crystal, symmetry, functional, enthalpy of formation [eV atom⁻¹]
ordered In0.4Ga0.6P, "Imm2, #44", HSE06, -0.42
Ga4NP2Sb, "P3m1, #156", mBEEF, -0.14